Within LAK, ordered YPdCd0.5Hg0.5Ge2 (C222) (remark: doubtful: it includes the strain energy of another functional's geometry) is found to have an energy relative to the composition-weighted average of YPdCdGe2 and YPdHgGe2 in their I-4m2 forms of 2.214 meV per atom.